Within AM05, Ni2VSb in Fm-3m is found to have a net spin moment of 0.39 Bohr magnetons per atom.
tetragonal Ca₃NiTaO₇ in I4mm was studied in PBE+U, where its net spin moment equals 0.08 Bohr magnetons per atom.